Computed values

Within HSE06, orthorhombic BCN (Imm2) is found to have a calculated smallest direct gap of 1.22 eV. Within HSE06, tetragonal Na2ZnGeSe4 (I-4) is found to have a calculated smallest direct gap of 2.65 eV. cubic Sr3Zn3As4 (I-43d) was studied in HSE06, where its calculated smallest direct gap equals 1.08 eV. LuHSe2 (Cmc21) was studied in HSE06, where its calculated smallest direct gap equals 2.89 eV. Within HSE06, orthorhombic Ge2N3H (Cmc21) is found to have a calculated smallest direct gap of 4.74 eV. Within HSE06, tetragonal ScRu2NbTe2 (P-4m2) is found to have a calculated smallest direct gap of 1.92 eV. Within r2SCANh, monoclinic HgSnP2Se6 (P21) is found to have a calculated smallest direct gap of 2.28 eV and a mass per unit volume of 5.11 g/cm3. rhombohedral Pb3MgI8 (R-3m) was studied in HSE06, where its calculated smallest direct gap equals 3.03 eV. rhombohedral RbCrSe2 (R-3m) was studied in HSE06, where its calculated smallest direct gap equals 2.13 eV. monoclinic zinc metaborate (C2) was studied in HSE06, where its calculated smallest direct gap equals 6.04 eV. Within HSE06, tetragonal RaAc2Sn3O10 (P4/mmm) is found to have a calculated smallest direct gap of 3.69 eV, a mass per unit volume of 8.11 g/cm3 and an energy above the convex hull of competing phases of 88 meV atom⁻¹. Within HSE06, trigonal MoPSe2 (P-3m1) is found to have a calculated smallest direct gap of 1.81 eV.